DFT results

We ran r2SCAN+D3(BJ) on antimony(III) sulfide (Sb2S3) (space group P21/c) and found that its shortest Sb–neighbor distance in the first coordination shell is 2.435 Å and its first-shell Sb bond distance (max.) is 2.522 Å.